DFT results

- Ir(111), with a quarter layer of O in fcc hollows (2×2), surface Ir atom (bonded to O and 9 Ir, and to N of the adsorbate; 1.1 Å below the adsorbate-free surface's top heavy atom) beside intact adsorbed aniline, coverage 0.98 per nm²: PBEsol ΔSCF on r²SCAN+rVV10 geometries (remark: its lab check passed, but had no case like this; a bond of the surface opens) Ir 4f7/2 BE (vs. EF, one-point calibration to experiment) 60.92 eV, Ir 4f7/2 chemical shift referenced to the substrate's own Ir 4f7/2 line 0.11 eV
- silanol-terminated SiO2 (α-cristobalite, (101) face) with 4.9 single ≡Si–OH sites per nm², Ir atom (in C8H12Ir; bonded to 4 C, and to 2 O of the surface) of the adsorbed product of the step O-H* + Ir(EtCp)(cod) → O-Ir(cod)* + EtCpH (cod = 1,5-cyclooctadiene), adsorbed at a surface density of 0.61 × 10¹⁴ per cm²: r²SCAN ΔSCF on r²SCAN+rVV10 geometries (remark: its lab check passed, but had no case like this; its calibration, in a metal, may not carry over; the product may have lower forms; less sure for a transition metal in a compound) BE(Ir 4f7/2) relative to E_vac of the surface prior to adsorption (single-line experimental calibration) 66.78 eV
- hydroxylated α-Al2O3(0001), with 15.3 bridging OH per nm², Ir atom (in C10H14IrO4; bonded to 3 O, and to 3 O of the surface) of the adsorbed product of the step O-H* + Ir(acac)3 → O-Ir(acac)2* + Hacac, coverage 0.73 per nm²: HSE06 ΔSCF on r²SCAN+rVV10 geometries (remark: its lab check passed, but had no case like this; its calibration, in a metal, may not carry over; the product may have lower forms; less sure for a transition metal in a compound) BE(Ir 4f7/2) relative to E_vac of the surface prior to adsorption (single-line experimental calibration) 66.59 eV